Calculated properties

[r2SCAN] Ga2MgZr (P4/mmm, #123), (111) surface: surface energy per unit area = 1.23 J/m²
[phonons alone in r2SCAN, at 300 K] B4Ho2Rh5 (Fmmm, #69): electron λ_mfp (300 K, r2SCAN) = 5.0 nm
[r2SCAN+rVV10] Bi3N2Sr9 (P-3m1, #164): min. plasma freq. over all directions = 1.92 eV, maximum directional plasma frequency ωp,max = 2.13 eV, unscreened plasma frequency along a = 2.13 eV, ωp,b = 2.13 eV, c-axis plasma frequency = 1.92 eV, Fermi velocity (RMS average) = 4.78 10⁵ m/s
[r2SCAN+rVV10] Ho2Mg (Cmcm, #63): ⟨ε2^inter⟩ (λ = 800–2500 nm) = 31.9, volume-normalized absorption cross-section of a small spherical particle in water, averaged over λ = 700–1350 nm = 6.1 μm² per μm³, volume-normalized absorption cross-section of a small spherical particle in water, averaged over λ = 400–700 nm = 16.5 μm² per μm³
[r2SCAN] Ag2MgS3SeSi (Cm, #8): magnetic moment per atom = 0.00 μ_B/atom
[r2SCAN+U] beryllium chromite (Pnma, #62), (121) surface: surface energy per unit area = 2.06 J/m²
[r2SCAN] Al6C3N2 (R-3m, #166), temperature: 300: phonon thermal conductivity κph in the direction where it is highest, from the Boltzmann equation with r2SCAN at 300 K = 25.46 W/(m K), isotope-pure κph at T = 300 K, averaged over directions (BTE, r2SCAN) = 24.41 W/(m K), four-phonon scattering fraction for heat-carrying modes at 300 K from the Boltzmann transport equation with r2SCAN = 6.6 %, MFP below which phonons contribute 50% of κ_lat at 300 K (r²SCAN, BTE) = 37.5 nm, κph,a (300 K, r2SCAN BTE) = 25.46 W/(m K), BTE-calculated b-direction phonon thermal conductivity κph at 300 K in r2SCAN = 25.46 W/(m K)
[r2SCAN] In7Pb2 (P-31m, #162): heat of formation = 0.01 eV/atom